the gas-phase electron-impact dissociative ionization e + CrOBr → CrO⁺ + Br + 2e was studied in B2GP-PLYP-D3(BJ)//ωB97X-D3(BJ) (remark: not checked against measurements; spin-contaminated), where its thermochemical threshold energy at 0 K equals 12.04 eV.

the gas-phase ion-pair formation e⁻ + dmbd → CH3C(CH2)C(CH)CH3⁺ (rearranged) + H⁻ + e⁻ (parent molecule: 2,3-dimethyl-1,3-butadiene) was studied in PBE0-D3(BJ)//ωB97X-D3(BJ) (remark: not checked against measurements), where its thermochemical threshold energy at 0 K equals 10.06 eV.

Within B2GP-PLYP-D3(BJ)//ωB97X-D3(BJ), the gas-phase dissociative electron attachment e⁻ + SbH2(NCO) → SbH(NCO)⁻ + H (remark: not checked against measurements) is found to have a thermochemical threshold energy at 0 K of 0.88 eV.

the gas-phase dissociative ionization e⁻ + Si(OMe)3(StBu) → Si(OMe)3 + StBu⁺ (rearranged) + 2 e⁻ was studied in ωB97M-V//ωB97X-D3(BJ) (remark: not checked against measurements), where its thermochemical threshold energy at 0 K equals 10.46 eV.